{"formula": "(110)-oriented zinc-blende aluminum phosphide surface", "case": "d_slab = 13.6 Å", "xc": "PBE0@PBE", "ionization potential [eV]": 6.55}
{"formula": "chalcopyrite silver indium selenide", "xc": "DFT-PBEsol", "lattice constant a [Å]": 6.063, "lattice constant c [Å]": 11.89, "measured": "a = 6.109 Å (chalcopyrite)"}
{"formula": "chalcopyrite copper aluminum diselenide", "xc": "DFT-PBEsol", "computed widest gap near the Fermi level [eV]": 0.948, "computed gap between filled and empty levels [eV]": 0.948, "measured": "band gap = 2.67 eV (chalcopyrite, 298 K)"}
{"formula": "ordered LaAl1.5In0.5", "sg": "Pmm2", "case": "Hg atom occupying an Al lattice site (HgAl) (next to 3 Al), substitution level 1/12", "xc": "DFT-PBEsol", "substitution energy [eV]": -0.17}